Simulation summary

At the G0W0@ωB97X-D3(BJ)//ωB97X-D3(BJ) level, gaseous Ni(CO)2(PF3) (name: dicarbonyl(trifluorophosphine)nickel) (remark: not checked against measurements) shows a binding energy of occupied level 1 (counted from the highest, with levels of like energy grouped) of 8.5 eV, a binding energy of occupied level 2 (counted from the highest, with levels of like energy grouped) of 8.6 eV, a binding energy of occupied level 3 (counted from the highest, with levels of like energy grouped) of 8.9 eV, a binding energy of occupied level 4 (counted from the highest, with levels of like energy grouped) of 13.1 eV, a binding energy of occupied level 5 (counted from the highest, with levels of like energy grouped) of 15.1 eV and a binding energy of occupied level 6 (counted from the highest, with levels of like energy grouped) of 15.9 eV.